## Mg2Hg5Se2Te5 in R3m
SevenNet-0 (machine-learned potential) results
remark: without LO-TO splitting
top zone-centre optical mode: 270 cm^-1

## orthorhombic Ba3CaS4 in #65
PET-OMAD-S (machine-learned potential) results
remark: without LO-TO splitting
top zone-centre optical mode: 247 cm^-1